(001)-oriented CaCl2-type calcium dibromide surface (space group Pnnm), 8.6 Å thick film / optB86b-vdW / electron affinity: 2.54 eV
(311)-oriented face-centered cubic metallic rhodium surface, 6.8 Å thick film / PBE (remark: doubtful: it includes the strain energy of another functional's geometry) / surface energy: 2.41 J/m²
VWGe2Si2 (space group Cmmm) / PET-OMat-S (machine-learned potential) / shear modulus (Hill average): 126.8 GPa / Young's modulus (Hill average): 304.6 GPa / Poisson's ratio (Hill average): 0.201 / longitudinal speed of sound in a polycrystal: 6.318 km/s / transverse speed of sound in a polycrystal: 3.865 km/s / elastic Debye temperature: 524.4 K
WSiC2 (space group P3m1) / PET-OMAD-S (machine-learned potential) / volume: 11.5 Å³ per atom
Ge3Si3N8 (space group Pm) / HSE06@PBE / calculated widest gap near the Fermi level: 4.466 eV / calculated gap between filled and empty levels: 4.466 eV
Tl4GeSnF12 (space group P-3m1), v_F (q = 0) defect (next to 1 Sn), supercell size: 36 atoms / LDA / net spin moment of the cell: 1 μB
TiNbAlC (space group P-3m1), neutral Ti interstitial, 32-atom cell / optB86b-vdW / density of states within about 0.4 eV of the Fermi level: 0.463 states/eV per atom
Ta-Mo-Co-Ni compound TaMoCo3Ni3 (space group Amm2) / r2SCAN / density of states within about 0.4 eV of the Fermi level: 0.752 states/eV per atom